Calculated properties

With rev-vdW-DF2, we obtain for the band of the N-H stretch of weakly hydrogen-bonded NH bonded to Al and Hf (one mode per cell) at the reacting site after the step N-H* + Hf(NEtMe)4 → N-Hf(NEtMe)3* + HNEtMe on AlN(10$\bar{1}$0) fully covered with Al–NH$_2$ and N–H groups (one adsorbate per top-layer Al or N) (in-plane cell area of 0.9 nm²) (remark: the product may have lower forms) an average bond length for the stretching mode of 1.034 Å. Calculations on the etch reaction NiF2(s) + 2 HI(g) → NiI2(g) + 2 HF(g) of solid NiF$_2$ [P42/mnm] with rev-vdW-DF2//r2SCAN+rVV10 (remark: only r2SCAN+rVV10 has a lab check's verdict) yield an overall reaction energy, normalised to the number of atoms removed of 0.78 eV. Calculations on a Ta-on-Zr substitution complexed with a Mg-on-Zr substitution in baddeleyite (zirconium oxide) (charge 0, spin 1/2, about C1 symmetry, nucleus: Zr with 7 O at 2.06 to 2.26 Å, 2.26 Å from the atom with the most spin) with r2SCAN on HSE06 geometries (remark: this charge is never the stable one) yield a ⁹¹Zr quadrupole coupling constant C$_Q$ of -29.2 MHz and a ∫(ρ↑ − ρ↓) dV over the atom's Voronoi cell of -0.014 electrons. With r2SCAN meta-GGA, we obtain for an O atom (bonded to 1 In, 1 Ga and 2 Zn; 3.81 Å from the defect) at interstitial H (charge +1; as a hydroxyl; nearest metals In at 2.5 Å, In at 2.6 Å, In at 2.7 Å, Ga at 2.7 Å and Zn at 3.0 Å) in amorphous 5:1:6 indium-gallium-zinc oxide (remark: not checked against measurements; a learned potential made the glass; without the cell's charged background, about 0.2 eV higher per unit of positive charge; with the core hole its sign may differ) an initial-state O 1s binding energy relative to the average for oxygen in the defect-free film of 1.07 eV and an O 1s binding energy shift without final-state effects, relative to the same atom in the absence of the defect of 0.09 eV. Calculations on a V_O–N complex near the m-HfO$_2$(001)/a-SiO$_2$ interface (5.9 Å from interface 1, on the monoclinic HfO$_2$ side) with r2SCAN meta-GGA (remark: one site in one model; shallow levels aren't counted) yield a stable charge state with the Fermi level at the VBM of monoclinic HfO$_2$ of 4 e and a most stable charge state with the Fermi level at the conduction-band minimum of monoclinic HfO$_2$ of -1 e. With TASK, we obtain for nitrogen on the oxygen site near the interface of a-Al$_2$O$_3$ on a-In$_3$GaZn$_2$O$_8$ (4-coordinated site (all Al) in amorphous Al$_2$O$_3$, 5.3 Å away from interface 1) (remark: one site in one model; the same calculation in HSE06 missed its lab check) a +1/0 CTL referenced to the VBM of amorphous In$_3$GaZn$_2$O$_8$ of 0.21 eV and a 0/-1 CTL referenced to the VBM of amorphous In$_3$GaZn$_2$O$_8$ of 1.20 eV. Calculations on the band of the symmetric Si-C stretch of CH3 bonded to Si (mixed with the symmetric Si-O stretch of O bonded to two Si; one mode per cell) at the reacting site before the step O-SiMe3* + SiH(NMe2)3 → O-SiH(NMe2)2* + SiMe3(NMe2) (earlier: SiMe3(NMe2) binds at O-H and loses NMe2 as HNMe2) on (101) surface of α-cristobalite SiO$_2$ with 4.9 Q³ silanols/nm² (in-plane cell area of 1.6 nm²) with rev-vdW-DF2 (remark: not checked against measurements; less sure, as it couples to atoms that were held) yield an IR band intensity per simulation cell (electric field along the surface normal) of 5.1 km/mol. With r2SCAN ΔSCF on HSE06 geometries, we obtain for an O atom (bonded to 3 Hf at 2.05 to 2.19 Å; 5.4 Å from the defect's centre; 4.1 Å into the amorphous HfO2 from the interface) at an O vacancy with added 2 F (charge 0; 0.8 Å into the amorphous HfO2 from the interface) in a stack of amorphous HfO2 on amorphous InGaZnO4 (remark: atoms' shifts narrowly missed their lab check; one small model of the interface; includes a wider rearrangement of the stack; atoms move off their sites) a core-level shift (CLS) of O 1s from its mean binding energy inside the pristine (defect-free) amorphous HfO$_2$ of -0.52 eV. Calculations on a Ga atom (bonded to 4 O; 3.81 Å from the defect) at interstitial H (charge +1; as a hydroxyl; nearest metals Ga at 2.3 Å, Ga at 2.4 Å, Ga at 2.6 Å, Zn at 2.6 Å and Zn at 3.0 Å) in amorphous Ga-Zn oxide (Ga:Zn = 2:1) with r2SCAN meta-GGA (remark: such values missed their lab check; a learned potential made the glass) yield a C_Q(⁷¹Ga) of 19.3 MHz and an asymmetry η$_Q$ of the quadrupole coupling tensor of 0.39. Calculations on interstitial H in amorphous Ga-Sn-Zn oxide (Ga:Sn:Zn = 1:2:4) (mean over sites) with r2SCAN + transition-state theory (remark: a learned potential made the glass; not checked against measurements) yield a log10 proton-transfer rate constant (s⁻¹) at 100 °C, O–H···O → O···H–O, lowest-barrier hop, q = +1 of 4.6, a log10 proton-transfer rate constant (s⁻¹) at 250 °C, O–H···O → O···H–O, lowest-barrier hop, q = +1 of 7.0 and a log10 proton-transfer rate constant (s⁻¹) at 400 °C, O–H···O → O···H–O, lowest-barrier hop, q = +1 of 8.4. Calculations on Ca-doped m-Hf$_{0.5}$Zr$_{0.5}$O$_2$ (P21/c), 6.25 cat% Ca, with 3.12% compensating O vacancies (polar-phase (001) in-plane lattice, ε$_∥$ = 0%, this phase in its lowest-energy epitaxial orientation, single quasirandom Hf$_{15}$Zr$_{15}$Ca$_2$O$_{62}$ supercell) with r2SCAN+rVV10 (remark: not checked against measurements) yield an energy relative to the polar o-phase (Pca2_1) film of -19.8 meV per formula unit. With r2SCAN meta-GGA, we obtain for an O atom (bonded to 3 Ga; 3.01 Å from the defect) at an O vacancy (charge 0; the missing O was bonded to 3 Ga; nearest metals Ga at 1.5 Å, Ga at 1.7 Å, Ga at 2.4 Å, Ga at 3.1 Å and Ga at 3.4 Å) in amorphous GaZnO_x (Ga/Zn = 5/1) (remark: not checked against measurements; a learned potential made the glass; with the core hole its sign may differ) an initial-state O 1s binding energy relative to the average for oxygen in the defect-free film of -0.20 eV and an O 1s binding energy shift without final-state effects, relative to the same atom in the absence of the defect of -0.11 eV. With HSE06 ΔSCF on r2SCAN geometries, we obtain for a Ge-on-Al substitution complexed with a Ge-on-Al substitution in sapphire (aluminium oxide) (charge 0, atom: Ge with 6 O at 1.90 to 1.91 Å, part of the defect) (remark: such values missed their lab check) a Ge 2p BE shift referenced to the germanium-on-aluminum defect with charge +1 of -0.72 eV. With B2GP-PLYP-D3(BJ)//ωB97X-D3(BJ), we obtain for gaseous W(PF3)4 (name: tetrakis(trifluorophosphine)tungsten) (remark: not checked against measurements) an IP_vert of 9.00 eV, an adiabatic ionization energy of 8.40 eV, an EA (vertical) of 2.29 eV, an electron affinity E(optimized neutral) − E(optimized anion) of 2.62 eV and a vertical detachment energy (VDE) of the anion of 2.97 eV. Calculations on a Sc-on-Hf substitution complexed with a F-on-O substitution in HfO$_2$ (hafnium dioxide) [Pca2$_1$] (charge +1, spin 1/2, on the O site with 3 Hf at a mean 2.10 Å, about C1 symmetry, nucleus: O with 3 Hf at 2.06 to 2.14 Å, 2.67 Å from the atom with the most spin) with r2SCAN on HSE06 geometries (remark: a lower, rearranged state exists; the electron may be partly the host's own) yield a quadrupolar coupling constant χ of oxygen-17 of 0.87 MHz and a ∫(ρ↑ − ρ↓) dV over the atom's Voronoi cell of 0.058 electrons. Calculations on the aqueous cleavage of the Si-O bond of Si(OH)3-OPO(OH)2 (a cluster model of phosphosilicate glass) by OH⁻ with N(CH3)4⁺ (3 further explicit waters, etchant at 1 mol/L, its parts already together, associative path) with ωB97M-V/C-PCM//B3LYP-D4 (remark: this method missed its lab check) yield a Gibbs free energy barrier at 25 °C (largest rise from the reactants or any preceding minimum) of 55.5 kJ/mol and a log10 of the Eyring rate constant per bond (s⁻¹) at 25 °C and 1 M preassociated etchant of 3.1. With r2SCAN meta-GGA, we obtain for cleavage on the (10-10) plane of InP (indium(III) phosphide) [P6$_3$mc] (WZ, layer spacing at cut 2.41 Å, both faces In–P terminated) a cohesive stress at a rigid separation of 0.15 Å of 7.62 GPa, a cohesive stress at a rigid separation of 0.3 Å of 11.7 GPa, a cohesive stress at a rigid separation of 0.45 Å of 13.4 GPa, a cohesive stress at a rigid separation of 0.6 Å of 13.8 GPa, a cohesive stress at a rigid separation of 0.8 Å of 12.9 GPa and a cohesive stress at a rigid separation of 1.05 Å of 10.7 GPa. Calculations on an In atom (bonded to 5 O; to 6 O without the defect; 2.28 Å from the defect) at an O vacancy (charge +2; the missing O was bonded to 3 In and 1 Ga; nearest metals In at 2.3 Å, In at 2.3 Å, Ga at 2.5 Å, In at 2.9 Å and Ga at 3.6 Å) in amorphous InGaO_x (In/Ga = 1/2) with r2SCAN meta-GGA (remark: not checked against measurements; a learned potential made the glass; includes a lasting rearrangement of the glass; without the cell's charged background, about 0.2 eV higher per unit of positive charge; with the core hole its sign may differ) yield an initial-state In 1s binding energy relative to the average for indium in the defect-free film of 0.14 eV and an In 1s binding energy shift without final-state effects, relative to the same atom in the absence of the defect of 0.14 eV. With HSE06 ΔSCF, we obtain for an added O atom (bonded to 1 N at 1.49 Å and 1 Ga at 1.79 Å with an angle of 95°; 0.2 Å into the amorphous SiO2 from the interface at the Ga face (0001) of GaN) at a Ga dangling bond (backed by three N) with added O (charge +1; 0.3 Å into the GaN from the interface at the Ga face (0001) of GaN) in a stack of SiO2 on the polar faces of GaN (remark: atoms' shifts narrowly missed their lab check; one small model of the interface) a core-level shift (CLS) of O 1s from its mean binding energy inside the pristine (defect-free) amorphous SiO$_2$ of 0.43 eV. With r2SCAN+rVV10, we obtain for 2H-MoS$_2$:Sb (P63/mmc, [Sb] = 7.7×10²⁰ cm⁻³, 2.08% of S sites) (bulk, neutral dopants in a periodic supercell, pristine r2SCAN+rVV10 lattice constants, 3m site symmetry) (remark: not checked against measurements) a ⟨d$_{NN}$⟩ around Sb of 2.727 Å, a displacement Δr of Sb relative to the host lattice site of 0.40 Å and a mean bond distance between the atom to be replaced and its first neighbours in the perfect host crystal of 2.405 Å. With binary-encounter-Bethe (BEB) theory on G0W0 levels//ωB97X-D3(BJ), we obtain for gaseous Si(allyl)F3 (name: (allyl)trifluorosilane) (remark: not checked against measurements) an electron-impact TICS at 100 eV of 12.8 Å², an electron-impact TICS at 200 eV of 10.9 Å², an electron-impact TICS at 500 eV of 6.81 Å² and an electron-impact TICS at 1000 eV of 4.23 Å². With HISS, we obtain for a Fe-on-Hf substitution in ordered Hf$_{0.5}$Zr$_{0.5}$O$_2$ [Pc] (total magnetic moment 6 μB for q = 0 and 5 μB for q = -1) (remark: the same atoms are lower as another defect; the spin is unsure; such values missed their lab check) a lattice relaxation energy in charge state 0, starting from the relaxed structure of charge state -1 of 1.41 eV, a Huang–Rhys factor in charge state 0, starting from the geometry of charge state -1 of 40, an effective phonon frequency ħΩ for charge state 0 in the 0/-1 configuration coordinate diagram of 31 meV, a lattice relaxation energy in charge state -1, starting from the relaxed structure of charge state 0 of 1.47 eV, a Huang–Rhys factor in charge state -1, starting from the geometry of charge state 0 of 40 and an effective phonon frequency ħΩ for charge state -1 in the 0/-1 configuration coordinate diagram of 33 meV. With r2SCAN meta-GGA, we obtain for an O atom (bonded to 2 Ga and 2 Zn; 3.30 Å from the defect) at an O vacancy (charge 0; the missing O was bonded to 2 Ga and 1 Zn; nearest metals Zn at 1.6 Å, Ga at 1.7 Å, Ga at 2.3 Å, Ga at 2.8 Å and Zn at 3.7 Å) in amorphous In-Ga-Zn oxide (In:Ga:Zn = 1:2:1) (remark: such values missed their lab check; a learned potential made the glass) a ¹⁷O quadrupole coupling constant (C_Q) of 3.42 MHz and an asymmetry η$_Q$ of the quadrupole coupling tensor of 0.58. With DD-PBE0 on HSE06 geometries, we obtain for a Hf-on-Y substitution complexed with a Ca-on-Y substitution in cubic yttrium(III) oxide [Ia$\bar{3}$] (charge -1, spin 1/2, on the Y site with 6 O at a mean 2.28 Å and the Y site with 6 O at a mean 2.28 Å, about C1 symmetry, nucleus: Y with 6 O at 2.24 to 2.38 Å, 3.8 Å from the atom with the most spin) a ∫(ρ↑ − ρ↓) dV over the atom's Voronoi cell of 0.147 electrons. Calculations on K migration by the vacancy mechanism in Ti2AlN [P63/mmc] (on Al's site, paired with a vacancy of Al) with RPBE on r2SCAN geometries (remark: not checked against measurements; activation energies built on it missed their lab check) yield an activation energy for migration within the (001) plane of 1.01 eV and a highest transition-state energy among the impurity hops, referenced to the ground-state impurity–vacancy complex of 1.01 eV. With PBE0-D3(BJ)/SMD//B3LYP-D4, we obtain for Si-N bond breaking in silicon nitride (modeled by the cluster SiH(OH)$_2$-NHSiH$_3$) by an aqueous etchant of HF plus HCl (1 M pre-complexed etchant, +3 explicit H2O, associative route) (remark: this method missed its lab check) a Gibbs free energy of association of the separated reactants into the reactant complex at 25 °C of 2.3 kJ/mol, a first transition-state free energy with respect to infinitely separated reactants (silicon–fluorine bond formation and hydrogen transfer, 25 °C) of 26.7 kJ/mol, a free energy ΔG of the reaction intermediate referenced to infinitely separated reactants (adduct, 25 °C) of -23.4 kJ/mol, a ΔG of TS2 vs. separated reactants (Si–N cleavage, 25 °C) of -16.8 kJ/mol and a relative Gibbs energy of the post-reaction complex (25 °C, separated reactants as zero) of -74.1 kJ/mol. With DFT (PBEsol), we obtain for Hf$_{0.75}$Zr$_{0.25}$O$_2$, tetragonal, S.G. P42/nmc, 3.12% of cation sites occupied by Ge (fully relaxed Hf$_{23}$Zr$_8$GeO$_{64}$ supercell, one special quasi-random structure) (remark: not checked against measurements) a tr(ε$_∞$)/3 of 5.26. Calculations on a Si dangling bond (backed by three O) near the interface of SiO2 on Si0.5Ge0.5(001) strained to Si (3.6 Å into the amorphous SiO2 from interface 2, total charge 0, reaction: Si-H + H′2 → Si-H′ + HH′) with r2SCAN + transition-state theory with a kT/h prefactor (remark: one path at one site in one model; an end point may not be fully relaxed; the path dips below its end; the same calculation in HSE06 missed its lab check) yield a log10 of the ZPE-corrected reverse rate constant in s⁻¹ at 125 °C of -19.9 and a log10 of the ZPE-corrected reverse rate constant in s⁻¹ at 400 °C of -6.2. Calculations on a Na-on-Zn substitution complexed with an Al-on-Zn substitution in ZnO (zinc(II) oxide) (charge 0, C1 symmetry, atom: the defect's Al, with 4 O as neighbours) with r2SCAN meta-GGA yield a highest local vibrational mode (LVM) frequency with only this atom allowed to move of 541 cm^-1, a single-atom vibrational frequency along the axis of intermediate stiffness with all other atoms frozen of 498 cm^-1 and an Einstein-oscillator wavenumber ν̃_E for one atom vibrating along its axis of smallest force constant in an otherwise rigid lattice of 487 cm^-1. With r2SCAN+rVV10, we obtain for the etch step SOCl2(g) → 2 Cl (each on 1 Si) + SO (on 1 C and 1 Si) (SOCl2 breaking its S-Cl bond) on adsorbate-free 4H-SiC(11$\bar{2}$0) (surface area of 1.07 nm² per cell) a ZPVE correction to ΔE$_{rxn}$ (product relative to separated reactants) of 0.02 eV. Calculations on polar orthorhombic (Pca21) HfO$_2$ with Ba on 3.12% of the cation sites and Nb on 6.25% of the cation sites (zero stress, single Hf$_{29}$Nb$_2$BaO$_{64}$ SQS cell, homogeneous polarization switching with polar and spacer layers interchanged) with r2SCAN meta-GGA (remark: not checked against measurements; another path to the same state is lower) yield a switching barrier E$_b$ of 45.9 meV per formula unit. With r2SCAN+rVV10, we obtain for GaN in the flat-layer P6_3/mmc-type hexagonal structure (planarity imposed), with Mg on 16.7% and Ti on 16.7% of cation sites (Ga$_{32}$Mg$_8$Ti$_8$N$_{48}$ SQS supercell, one configuration, coherent with wurtzite (0001) at +2% biaxial strain) (remark: not checked against measurements) a lattice parameter a of 3.293 Å and a unit-cell dimension along the c axis of 4.657 Å.